Computed values

[DFT-r2SCAN] Hf3Zr2Mn [Cmmm]: optical absorption per unit volume of a small spherical particle in water between 400 and 700 nm = 12 μm²/μm³, optical absorption per unit volume of a small spherical particle in water between 700 and 1350 nm = 4.5 μm²/μm³
[DFT-r2SCAN] AlCa2Ba [P4mm, No. 99]: optical absorption per unit volume of a small spherical particle in water between 400 and 700 nm = 42 μm²/μm³, optical absorption per unit volume of a small spherical particle in water between 700 and 1350 nm = 6.2 μm²/μm³
[DFT-r2SCAN] Nb2LiB6 [P6/mmm, No. 191]: optical absorption per unit volume of a small spherical particle in water between 400 and 700 nm = 15 μm²/μm³, optical absorption per unit volume of a small spherical particle in water between 700 and 1350 nm = 4.9 μm²/μm³
[DFT-r2SCAN] Zn3Ti2Sc [P4/mmm, No. 123]: optical absorption per unit volume of a small spherical particle in water between 400 and 700 nm = 16 μm²/μm³, optical absorption per unit volume of a small spherical particle in water between 700 and 1350 nm = 4.6 μm²/μm³
[DFT-r2SCAN] Mg4Ag5 [Immm]: optical absorption per unit volume of a small spherical particle in water between 400 and 700 nm = 17 μm²/μm³, optical absorption per unit volume of a small spherical particle in water between 700 and 1350 nm = 2.0 μm²/μm³
[DFT-r2SCAN] Ga3Rh2Sc2Ge [Cm, No. 8]: optical absorption per unit volume of a small spherical particle in water between 400 and 700 nm = 17 μm²/μm³, optical absorption per unit volume of a small spherical particle in water between 700 and 1350 nm = 6.4 μm²/μm³
[DFT-r2SCAN] Hf2Zr [I4/mmm]: optical absorption per unit volume of a small spherical particle in water between 400 and 700 nm = 18 μm²/μm³, optical absorption per unit volume of a small spherical particle in water between 700 and 1350 nm = 5.2 μm²/μm³
[DFT-r2SCAN] Al3ZnAg4La2 [P-4m2, No. 115]: optical absorption per unit volume of a small spherical particle in water between 400 and 700 nm = 30 μm²/μm³, optical absorption per unit volume of a small spherical particle in water between 700 and 1350 nm = 5.9 μm²/μm³
[DFT-r2SCAN] ErCo6Ge6 [P6/mmm]: optical absorption per unit volume of a small spherical particle in water between 400 and 700 nm = 12 μm²/μm³, optical absorption per unit volume of a small spherical particle in water between 700 and 1350 nm = 4.8 μm²/μm³
[DFT-r2SCAN] Ga6TaHf [P4/mmm, No. 123]: optical absorption per unit volume of a small spherical particle in water between 400 and 700 nm = 5.9 μm²/μm³, optical absorption per unit volume of a small spherical particle in water between 700 and 1350 nm = 3.3 μm²/μm³
[DFT-r2SCAN] Sn4ZnAg3Ca2 [P-4m2, No. 115]: optical absorption per unit volume of a small spherical particle in water between 400 and 700 nm = 15 μm²/μm³, optical absorption per unit volume of a small spherical particle in water between 700 and 1350 nm = 5.4 μm²/μm³
[DFT-r2SCAN] Ca2HfPt7P3 [I-4m2]: optical absorption per unit volume of a small spherical particle in water between 400 and 700 nm = 15 μm²/μm³, optical absorption per unit volume of a small spherical particle in water between 700 and 1350 nm = 4.6 μm²/μm³